When Ni at the Σ3 (111)[1-10] symmetric tilt grain boundary in fcc Cu (one solute atom per 0.66 nm²) is calculated with DFT (r2SCAN) (remark: this method missed its lab check), the E$_{seg}$ at the most favorable segregation site, relative to a substitutional site in bulk Cu (negative if bound) is 0.01 eV.